First-principles data

Compound	Space group	Case	Functional	Result
RbAgRuCl6 (rubidium silver ruthenium chloride)	P312	-	MACE-MPA-0 (machine-learned potential)	Hill shear modulus 3.77 GPa; VRH Young's modulus 10.14 GPa; C11 22.05 GPa; C12 13.75 GPa; C13 6.99 GPa; C33 10.64 GPa
In2MgSiO6	R-3	on the lattice of MgY2SiO6	DFT (PBEsol)	incompressibility 153 GPa